Calculated properties

PET-OMat-S (machine-learned potential) gives trigonal LiYbAg₂P₂ [P3̄m1, no. 164] an elastic constant C44 of 28.65 GPa, a Poisson's ratio (Hill average) of 0.327, a longitudinal speed of sound in a polycrystal of 4.058 km/s, a transverse speed of sound in a polycrystal of 2.057 km/s and an elastic Debye temperature of 265.2 K.
GAM gives tetragonal ordered Mg₀.₅Hg₀.₅PbAs₂ [I4̄, no. 82] (fixed MgHgSn₂As₄ cell) an elastic constant C44 of 25.57 GPa, a Poisson's ratio (Hill average) of 0.322, a longitudinal speed of sound in a polycrystal of 3.291 km/s, a transverse speed of sound in a polycrystal of 1.686 km/s and an elastic Debye temperature of 180.1 K.
MACE-MPA-0 (machine-learned potential) gives PdNi6Si4 [P3m1] an elastic constant C44 of 28.58 GPa, a Poisson's ratio (Hill average) of 0.402, a longitudinal speed of sound in a polycrystal of 5.467 km/s, a transverse speed of sound in a polycrystal of 2.216 km/s and an elastic Debye temperature of 323.1 K.
PBEsol predicts that BaRhO6Cl [P312] has an elastic constant C44 of 36.02 GPa, a Poisson's ratio (Hill average) of 0.306, a longitudinal speed of sound in a polycrystal of 5.598 km/s, a transverse speed of sound in a polycrystal of 2.961 km/s and an elastic Debye temperature of 411.6 K.
PET-OMAD-S+D3(BJ) (machine-learned potential) gives trigonal ordered HfSnS₃.₅Se₀.₅ [P3m1, no. 156] an elastic constant C44 of 16.67 GPa and a Poisson's ratio (Hill average) of 0.237.
PBEsol predicts that rhombohedral Zr₃Te₂Se [R32, no. 155] has an elastic constant C44 of 115.0 GPa, a Poisson's ratio (Hill average) of 0.251, a longitudinal speed of sound in a polycrystal of 5.128 km/s, a transverse speed of sound in a polycrystal of 2.957 km/s and an elastic Debye temperature of 348.3 K.
PET-OMat-S+D3(BJ) (machine-learned potential) predicts that trigonal ordered AlTe₀.₅Se₀.₅ [P3m1, no. 156] has an elastic constant C44 of 4.50 GPa and a Poisson's ratio (Hill average) of 0.308.
MACE-MPA-0 (machine-learned potential) gives rhombohedral MnGe₃S₂Te₂ [R3̄m, no. 166] an elastic constant C44 of 32.16 GPa, a Poisson's ratio (Hill average) of 0.323, a longitudinal speed of sound in a polycrystal of 4.038 km/s, a transverse speed of sound in a polycrystal of 2.063 km/s and an elastic Debye temperature of 242.4 K.